[r²SCAN+U] Mn2VO3(PO4) [Cm]: G = 36 GPa, elastic modulus = 96 GPa
[DFT-r2SCAN] SrAl₂Se₄ [No. 66]: G = 21 GPa, elastic modulus = 53 GPa
[DFT-r2SCAN] Mn₂Rh [No. 139]: G = 72 GPa, elastic modulus = 182 GPa
[r²SCAN+U] gadolinium orthovanadate [No. 141]: G = 49 GPa, elastic modulus = 130 GPa
[r²SCAN+rVV10] BaTi(PO4)2 [C2/m]: G = 47.5 GPa, elastic modulus = 117 GPa
[DFT-r2SCAN] YCo₄B [No. 191]: G = 77 GPa, elastic modulus = 200 GPa
[r²SCAN+U] KMn3O6 [C2/c]: G = 32 GPa, elastic modulus = 82 GPa
[DFT-r2SCAN] double perovskite LiLa₂ReO₆: G = 51 GPa, elastic modulus = 132 GPa
[DFT-r2SCAN] YPt₅Ga₂ [No. 139]: G = 63.4 GPa, elastic modulus = 171 GPa
[DFT-r2SCAN] Zr2Mo2C3 [C2/m]: G = 115 GPa, elastic modulus = 294 GPa
[r²SCAN+U] copper(II) metasilicate [No. 51]: G = 29 GPa, elastic modulus = 73 GPa
[DFT-r2SCAN] LaRh₂B₂ [No. 70]: G = 49.4 GPa, elastic modulus = 135 GPa
[DFT-r2SCAN] YMoFe₁₁ [No. 44]: G = 78 GPa, elastic modulus = 198 GPa
[r²SCAN+rVV10] MgGa₂GeN₄ [No. 31]: G = 101 GPa, elastic modulus = 257 GPa
[r²SCAN+U] ferric niobate [No. 109]: G = 97 GPa, elastic modulus = 251 GPa
[DFT-r2SCAN] TiGeSi [No. 63]: G = 93 GPa, elastic modulus = 223 GPa
[DFT-r2SCAN] ordered MgTe₀.₂S₀.₈ [No. 139]: G = 48 GPa, elastic modulus = 117 GPa
[DFT-r2SCAN] La₂Rh₂Au [No. 65]: G = 17 GPa, elastic modulus = 47 GPa
[r²SCAN+rVV10] ordered SnTe₀.₂₅S₀.₇₅ [No. 6]: G = 20 GPa, elastic modulus = 50 GPa
[DFT-r2SCAN] Fe4Co5 [I4/mmm]: G = 121 GPa, elastic modulus = 303 GPa
[DFT-r2SCAN] magnesium diselenite [No. 60]: G = 38 GPa, elastic modulus = 96 GPa
[DFT-r2SCAN] spinel magnesium orthogermanate: G = 109 GPa, elastic modulus = 271 GPa; vs experiment: shear modulus = 110 GPa (spinel, single crystal, 298 K)
[DFT-r2SCAN] Co₂AlSi [No. 225]: G = 123 GPa, elastic modulus = 310 GPa
[DFT-r2SCAN] Ruddlesden-Popper Sr₃Mo₂O₇ [No. 139]: G = 75 GPa, elastic modulus = 195 GPa